Task: estimate the DFT (PBEsol) result for Se substituting for As (site 5 of 5) in GaAl5As5Sb [Pm] (1 in 20).
Answer: substitution energy E_sub 0.4 eV

Task: estimate the r2SCAN meta-GGA result for neutral antisite rhodium on the titanium sublattice in Rh₇Ti [Fm3̄m] (32-atom cell, Ti-rich) (remark: doubtful).
Answer: formation energy 3.4 eV

Task: estimate the rev-vdW-DF2 result for Ge₃Pt₂SiTi₄ [Amm2] (remark: doubtful: it includes the strain energy of another functional's geometry).
Answer: energy of mixing ΔE_mix (reference states: Ti₂PtSi₂ and Ti₂PtGe₂, both in space group P4/mbm) 1.587 meV/atom

Q: What does r2SCAN+rVV10 give for a neutral aluminum-site vacancy (site 2 of 5) in Al₅Co₂PtRu₂ [P4mm] (40-atom cell) (remark: doubtful)?
A: The total magnetic moment per cell is 2.618 Bohr magnetons.